Simulation summary

At the PET-OMat-S (machine-learned potential) level, Ga2AsSb in P-4m2, #115 (on the lattice of In2AsSb) (remark: without LO-TO splitting) shows a highest-frequency Γ mode without LO–TO splitting of 174 cm-1. According to LDA, LiAlTe2 in R-3m, #166 (remark: doubtful: the gap is so narrow that the bands may be crossed or inverted) has a calculated energy gap of 0.06 eV. According to PBE+U, Eu2RuIrGe2 in Pmc21 has a calculated band gap on the k-point mesh, which may exceed the true gap (0 if below 0.1 eV) of 0.00 eV. At the PBE level, InMn2AlSn2 in P4mm, #99 (spins alternating (110) planes) shows a theoretical density of 6.846 g/cm^3 and a mean nearest-neighbour distance of 2.742 Å. At the r2SCAN level, Ba2YCu3O8 in P4/mmm, #123 (at 4 GPa) shows a cell volume per atom of 12.0 Å^3/atom. According to PBEsol, SbGaNAs in P3m1, #156 has a theoretical density of 6.005 g/cm^3, a mean nearest-neighbour distance of 2.230 Å, a lattice parameter along the a axis of 3.583 Å, a lattice constant c of 13.95 Å and an average distance from the Sb site to its first coordination shell of 2.277 Å. According to r2SCAN, Cr2VWMn4 in R-3m, #166 has a density of electronic states g(E) within roughly 0.2 eV on either side of the Fermi level of 1.184 states/eV per atom. At the PET-MAD-S 1.6 (machine-learned potential) level, MgCd2HgSe4 in Amm2, #38 shows a cell volume per atom of 28.4 Å^3/atom. According to PBE+D3(BJ), Sb2BiClI2 in Pmc2_1, #26 has a density of electronic states g(E) within roughly 0.4 eV on either side of the Fermi level of 0.207 states/eV per atom. According to PBE, NaPd4Sb2 in R-3m, #166 has a cell volume per atom of 20.3 Å^3/atom. At the r2SCAN level, Sc2Ta2Al3GaSi4 in C2, #5 shows a density of electronic states g(E) within roughly 0.4 eV on either side of the Fermi level of 0.590 states/eV per atom. At the PBE level, a 2D slab of GeSb2Se4 (remark: doubtful) shows an E_vac − E_CBM of 5.62 eV. According to LDA, Sb3AlAs4 in Pmm2, #25 has a cell volume per atom of 23.6 Å^3/atom. At the WC level, a sheet of WMo3SSe7 (-1% biaxial strain in its plane) shows a calculated energy gap of 1.54 eV. At the MACE-MPA-0 (machine-learned potential) level, BiCu in P6_3/mmc, #194 shows an E_f of 0.09 eV per atom. At the LDA level, NaAg2PS4 in P-42_1m, #113 shows a theoretical density of 3.881 g/cm^3, a mean nearest-neighbour distance of 2.235 Å, a lattice parameter along the a axis of 5.461 Å and a lattice constant c of 11.42 Å.